PBEsol run on L12-ordered PtFe₃ finished: density of states N(E) averaged over approximately EF ± 0.2 eV = 1.158 states/eV per atom, Fermi-surface average of vF = 3.181 10⁵ m/s, spin polarization near the Fermi level = -36.70 %, largest single-site spin moment (m_max) = 2.577 μ_B [experiment: ordered moment 2.7 μB (Cu3Au type, for Fe, 4.2 K, atomically ordered)]
PBEsol run on rhombohedral Al₅PAs₄ (R3m), neutral vacancy on the P sublattice, 40-atom supercell finished: average outward relaxation of the first-neighbor shell around the defect = -0.177 Å, largest host-atom relaxation distance = 0.552 Å